DFT results

crystal; space group; system; theory; remark; result
CsRb2NbSe3Te; Cm, no. 8; ε_[010] = +3%, uniaxial; AM05; -; calculated smallest direct gap 1.847 eV
AuCuGa2Se4; I-4; on the lattice of AuCuIn2Se4; HSE06; -; calculated smallest direct gap 0.530 eV
LiTiRhSn; F-43m, no. 216; -; mTASK; -; calculated smallest direct gap 1.916 eV
In3SbS3; Cm, no. 8; -; rMS-RPBEl; -; calculated smallest direct gap 0.259 eV
Ca4AsP11; P1; +1% biaxial strain in the (100) plane; HSE06; -; calculated smallest direct gap 1.932 eV
NaAgGa2Te4; I-4; -2.25% biaxial strain in the (001) plane; HSE06; -; "calculated smallest direct gap 1.690 eV; energy relative to the unstrained cell 3.536 meV/atom; mean in-plane stress, positive in tension -0.790 GPa"
HfZrS4; P2/m; -0.8% biaxial strain in the (001) plane; TASK; -; calculated smallest direct gap 1.786 eV
Li2PbSSe2; Cmc21; -; PBE0-1/3; -; "calculated smallest direct gap 3.136 eV; shear modulus (Hill average) 12.62 GPa; Young's modulus (Hill average) 32.99 GPa; Poisson's ratio (Hill average) 0.307; longitudinal speed of sound in a polycrystal 3.170 km/s; transverse speed of sound in a polycrystal 1.673 km/s"
CaBiO3; R3, no. 146; under an applied pressure of 15 GPa; HISS; -; calculated smallest direct gap 4.310 eV
ordered Ge0.5Si0.5O2; Cmmm, no. 65; (001) in-plane biaxial strain of +2%; r²SCANh; -; calculated smallest direct gap 4.715 eV
CsNaLiTaS4; I-4, no. 82; under an applied pressure of 4 GPa; PBEsol; -; calculated smallest direct gap 2.538 eV
F; I4/m; -; GLLB-SC; -; calculated smallest direct gap 6.250 eV
elpasolite Cs2NaLuBr6; -; -; RS-DDH; -; calculated smallest direct gap 6.747 eV
rhombohedral molybdenum disulphide; -; ε = +2% along [1-100], all other strain components zero; PBE0; -; calculated smallest direct gap 2.877 eV
SrSnS2; Pm; -; HSE06; -; calculated smallest direct gap 0.481 eV
SnGeSTe; R3m, no. 160; (0001) in-plane biaxial strain of +0.8%; HSE06; doubtful: the k-points may have missed a band edge, or a crossing of bands; calculated smallest direct gap 0.384 eV
Mg2Zn3SeTe4; R3m, no. 160; -; HISS; -; calculated smallest direct gap 2.558 eV
AsSeCl; P2_1/m, no. 11; -; DD-r²SCANH; -; calculated smallest direct gap 1.776 eV
ZnSiPSb; Cc, no. 9; (001) plane strained biaxially by +1.5%, remaining dimensions unchanged; LDA; -; calculated smallest direct gap 0.784 eV
SnTi3S8; C2/m, no. 12; -; HSE06+D3(BJ); -; calculated smallest direct gap 0.899 eV
ordered AlAs0.8Sb0.2; R3m, no. 160; -; HSE06; -; "calculated smallest direct gap 1.576 eV; hole mass (harmonic mean over directions) 0.287 m_e"
ZnIn2SeS3; Cm; -; r2SCAN; -; calculated smallest direct gap 1.712 eV
NaC2S2; C2/m; -; DD-RSH-CAM; -; calculated smallest direct gap 2.874 eV
Rb3BAs2; C2/c; +5.4% shear strain between [001] and [010]; B3PW91; -; calculated smallest direct gap 2.892 eV
Pb2SnSTe2; P3m1, no. 156; (0001) plane strained biaxially by +1.6%, remaining dimensions unchanged; HSE06; -; "calculated smallest direct gap 0.905 eV; energy relative to the unstrained cell 4.574 meV/atom; mean in-plane stress, positive in tension 1.439 GPa"
MgHg2Te3; Cmc2_1, no. 36; -; CAM-B3LYP; -; "calculated smallest direct gap 3.390 eV; shear modulus (Hill average) 16.78 GPa; Young's modulus (Hill average) 44.27 GPa; Poisson's ratio (Hill average) 0.319; longitudinal speed of sound in a polycrystal 3.142 km/s; transverse speed of sound in a polycrystal 1.618 km/s"
AgZnAlS3; Cm, no. 8; -; evGW0@r²SCAN; -; calculated smallest direct gap 2.881 eV
chalcopyrite beryllium silicon nitride; -; -; DSH; -; calculated smallest direct gap 5.705 eV
Fr2CdH4; I4/mmm, no. 139; -; r2SCAN; -; calculated smallest direct gap 2.165 eV
B3P2Sb; P-4m2, no. 115; -; PBE0+SOC; -; calculated smallest direct gap 1.410 eV
magnesium indium telluride; P-42m, no. 111; -; HSE06; -; calculated smallest direct gap 1.600 eV
Mg3ZnO4; P3m1; +2% uniaxial strain along [0001]; PBEsol0; -; calculated smallest direct gap 4.388 eV